{"compound": "C", "space_group": "Fd-3m", "system": "(111) surface, 4.1 Å film, hydrogen-capped", "method": "LDA", "ionization energy [eV]": 4.33}
{"compound": "α-cristobalite germanium oxide (001)", "space_group": "P4_12_12", "system": "t_film = 7.2 Å", "method": "r²SCAN", "ionization energy [eV]": 8.32}
{"compound": "zinc-blende gallium(III) arsenide (110)", "space_group": "F-43m", "system": "t_film = 22.4 Å", "observed": "ionisation energy = 5.5 eV (zinc blende, single crystal, (110) face, cleaved in UHV)", "method": "HSE06@PBE", "ionization energy [eV]": 5.24}
{"compound": "O3-type NaCrS2", "space_group": "R-3m", "system": "(11-20) surface, 5.3 Å film", "method": "r²SCAN", "ionization energy [eV]": 4.10}